Computed values

Crystal	Case	Method	Remark	Activation barrier (from the adsorbed state) [eV]	Transition-state energy (relative to the separated reactants) [eV]	Reverse barrier (from the adsorbed products) [eV]	Overall barrier (largest rise from any state to a later one, desorption included) [eV]
α-cristobalite SiO2(101) with 4.9 single Si-OH groups per nm²	reaction O-Cu(acac)* + H2 → O-CuH* + Hacac (co-reactant's ligand exchange; following O-H* + Cu(acac)2 → O-Cu(acac)* + Hacac; the grafted Cu is bonded to one O of the surface), in-plane supercell area 1.63 nm²	rev-vdW-DF2//r²SCAN+rVV10	r2SCAN+rVV10 missed its lab check on barriers	1.06	1.09	0.62	1.43